Calculated properties

At the r²SCAN+DMFT at 600 K, paramagnetic, with an assumed rate for phonons level, LiMn₃Ge₂Te₆ (space group C2/m) (double counting: following, bands: r2scan, kelvin: 600) shows a DMFT resistivity in the paramagnetic state at 600 K of 237 μΩ cm and a paramagnetic-state thermoelectric power at 600 K from dynamical mean-field theory of 24 uV/K.